Calculated properties

LiCaNpN3 in P21/m / DFT (r2SCAN) / sizes of spin moments (with spin-orbit coupling, Np): 0.94 μB
Ba2LaPtO6 in Fm-3m / DFT (r2SCAN) / sizes of spin moments (with spin-orbit coupling, Pt): 0.18 μB / net spin moment (with spin-orbit coupling): 0.49 μB per formula unit